{"formula": "O-site vacancy in a low-density amorphous InGaZnO4 model (5.24 g/cm³)", "xc": "HSE06", "remark": "a learned potential made the glass; not checked against measurements; the RPA puts such levels lower in energy", "standard deviation over samples of the +2/0 transition level, between each charge's most stable site [eV]": 0.16}